Computed values

Task: estimate the DFT (LDA) result for Au2AlGaS4 (I-4, no. 82) (remark: doubtful: it includes the strain energy of another functional's geometry).
Answer: formation energy from the elements -0.55 eV atom⁻¹

Q: What does hybrid DFT (HSE06) give for Cu3Ni (Fm-3m, no. 225) (remark: doubtful: it includes the strain energy of another functional's geometry)?
A: The formation energy from the elements is 0.09 eV atom⁻¹.

Task: estimate the DFT (r2SCAN) result for WRhPt (Imm2).
Answer: formation energy from the elements -0.31 eV atom⁻¹

Task: estimate the r2SCAN+D3(BJ)-ATM result for ScInS3 (R3c, no. 161) (remark: doubtful: it includes the strain energy of another functional's geometry).
Answer: formation energy from the elements -1.53 eV atom⁻¹

Task: estimate the AM05 result for Hf2CSe (R3m, no. 160) (remark: doubtful: it includes the strain energy of another functional's geometry).
Answer: formation energy from the elements -1.24 eV atom⁻¹

Task: estimate the AM05 result for ScPd5Sb (P4/mmm, no. 123).
Answer: formation energy from the elements -0.70 eV atom⁻¹

Q: What does vdW-DF2 give for MgCdSeS (I41md)?
A: The formation energy from the elements is -0.98 eV atom⁻¹.

Task: estimate the DFT-PBEsol result for Rh2ZnGa (P4/mmm, no. 123).
Answer: formation energy from the elements -0.62 eV atom⁻¹

Task: estimate the SevenNet-l3i5 (machine-learned potential) result for Cs2MgPbSeS3 (Cm, no. 8).
Answer: formation energy from the elements -0.87 eV atom⁻¹

Task: estimate the hybrid DFT (HSE06) result for Pb3WO6 (C2/m, no. 12).
Answer: formation energy from the elements -1.46 eV atom⁻¹

Q: What does AM05 give for Ge3SiO8 (R-3, no. 148) (remark: doubtful: it includes the strain energy of another functional's geometry)?
A: The formation energy from the elements is -1.63 eV atom⁻¹.

Q: What does DFT-PBEsol give for Sr2HfPtO6 (C2/m, no. 12)?
A: The formation energy from the elements is -2.53 eV atom⁻¹.

Q: What does vdW-DF3-opt2 give for Au3TlTiS4 (P-43m, no. 215)?
A: The formation energy from the elements is -0.47 eV atom⁻¹.

Q: What does hybrid DFT (HSE06) give for TaIrPdNi (I-4m2, no. 119)?
A: The formation energy from the elements is -0.50 eV atom⁻¹.

Q: What does DFT-PBEsol give for Zr3PdZn2 (P4mm, no. 99)?
A: The formation energy from the elements is -0.38 eV atom⁻¹.

Q: What does DFT (r2SCAN) give for Ba2SrCa (Cmmm)?
A: The formation energy from the elements is 0.03 eV atom⁻¹.

Task: estimate the PET-MAD-S 1.6 (machine-learned potential) result for Ba6S5Te (C2/m, no. 12).
Answer: formation energy from the elements -2.41 eV atom⁻¹

Q: What does DFT (r2SCAN) give for Sr4N2ClI (R-3m, no. 166)?
A: The formation energy from the elements is -1.54 eV atom⁻¹.

Task: estimate the rVV10 result for As3PTe6 (Pm, no. 6).
Answer: formation energy from the elements 0.04 eV atom⁻¹

Task: estimate the DFT (r2SCAN) result for Sr2Lu2AgAuS6 (Amm2, no. 38).
Answer: formation energy from the elements -1.79 eV atom⁻¹

Task: estimate the rVV10 result for Ti3Se2S4 (C2/m).
Answer: formation energy from the elements -1.32 eV atom⁻¹

Q: What does DFT (r2SCAN) give for BaCaY4O8 (F-43m, no. 216)?
A: The formation energy from the elements is -3.59 eV atom⁻¹.

Q: What does DFT (r2SCAN) give for MnPd7 (Fm-3m, no. 225) (remark: not the ground state)?
A: The formation energy from the elements is -0.21 eV atom⁻¹.

Q: What does DFT-PBEsol give for Y2IrSi (Amm2)?
A: The formation energy from the elements is -0.87 eV atom⁻¹.